First-principles data

Task: estimate the HSE06 + spin-orbit coupling result for B2 FeTi.
Answer: intrinsic carrier concentration at room temperature 1.6e+21 cm^-3, intrinsic carrier concentration at 600 K 1.6e+21 cm^-3 and intrinsic carrier concentration at 900 K 1.7e+21 cm^-3

Task: estimate the r2SCAN + spin-orbit coupling result for Ge2TeSe in Pmc21 (remark: The undoped crystal's own electrons and holes change the coefficient by 10 μV/K or more up to 10¹⁹ per cm³ at 600 K and up to 10²⁰ at 900 K, and the second set's often at heavier doping and lower temperature too. Those values hang on the gap, and on giving electrons and holes the same relaxation time. r2SCAN usually makes a gap too narrow. HSE06 gives these bands a gap of 0.36 eV).
Answer: intrinsic carrier concentration at room temperature 7e+16 cm^-3, intrinsic carrier concentration at 600 K 3.7e+18 cm^-3 and intrinsic carrier concentration at 900 K 2e+19 cm^-3

Q: What does r2SCAN + spin-orbit coupling give for Y4SnTe4 in C2/m (remark: The undoped crystal's own electrons and holes change the coefficient by 10 μV/K or more up to 10²⁰ per cm³ at 300 K, up to 10²⁰ at 600 K and up to 10²⁰ at 900 K, and the second set's often at heavier doping and lower temperature too. Those values, of which some even have their sign reversed, hang on the overlap, and on giving electrons and holes the same relaxation time. r2SCAN can close a real gap. HSE06 gives these bands no gap)?
A: The intrinsic carrier concentration at room temperature is 1.1e+20 cm^-3, the intrinsic carrier concentration at 600 K is 1.3e+20 cm^-3 and the intrinsic carrier concentration at 900 K is 1.7e+20 cm^-3.

Task: estimate the r2SCAN + spin-orbit coupling result for orthorhombic NiSiTe in #29 (remark: The undoped crystal's own electrons and holes change the coefficient by 10 μV/K or more up to 10²¹ per cm³ at 300 K, up to 10²¹ at 600 K and up to 10²¹ at 900 K, and the second set's often at heavier doping and lower temperature too. Those values hang on the overlap, and on giving electrons and holes the same relaxation time. r2SCAN can close a real gap. HSE06 gives these bands no gap).
Answer: intrinsic carrier concentration at room temperature 3e+20 cm^-3, intrinsic carrier concentration at 600 K 3.7e+20 cm^-3 and intrinsic carrier concentration at 900 K 4.8e+20 cm^-3